According to HISS, a defect pair of a substitutional Se dopant and a substitutional Zn dopant in Si (silicon) (N↑ − N↓ equivalent to 1 μB at q = +1 and 0 μB at q = 0) has a mass-weighted displacement ΔQ between the charge states (+1/0) of 1.40 amu^½ Å and a largest displacement of an atom between the charge states (+1/0) of 0.09 Å.